Calculated properties

Q: What does DFT-LDA give for monoclinic Li₃NiCoMnO₆ in C2?
A: The Ni spin moment is 1.38 μ_B and the Mn spin moment is 2.25 μ_B.

Q: What does PBE+D3 give for L21 Ni₂VGa?
A: The Ni spin moment is 0.00 μ_B and the V spin moment is 0.00 μ_B.